DFT results

Task: estimate the ωB97M-V/SMD//B3LYP-D4 with no outer waters result for the aqueous species Ru(C₃H₂O₄)₃³⁻ (octahedral, doublet, ligand bound by 6 carboxyl O; ligand, in any protonation state: malonate).
Answer: minimum WBI of the Ru–O bonds to the ligand's carboxyl donor atoms 0.38 and Ru–O(ligand carboxyl) Wiberg bond order (max.) 0.42